First-principles data

Q: What does MS0 give for a neutral vacancy on the titanium sublattice (VTi) (14-fold site) in Al$_{2}$Ti$_{6}$P in P$\bar{6}$2m, #189 (54-atom cell, from the pure elements) (remark: doubtful: it includes the strain energy of another functional's geometry)?
A: The formation energy is 2.79 eV.

Task: estimate the rev-vdW-DF2 result for a neutral native hafnium interstitial ($\mathrm{Hf_{i}}$) in SnTi$_{2}$HfS$_{8}$ in P2/m, #10 (24-atom cell, from the pure elements).
Answer: formation energy -3.27 eV

Q: What does DFT (PBEsol) give for a neutral vacancy on the gadolinium sublattice (VGd) in GdCsS$_{2}$ in P6$_{3}$/mmc, #194 (32-atom cell, from the pure elements)?
A: The formation energy is 9.91 eV.

Task: estimate the r2SCAN meta-GGA result for a neutral Cd vacancy in Mg2Cd2S3Se in Cmmm (32-atom cell, from the pure elements).
Answer: formation energy 3.10 eV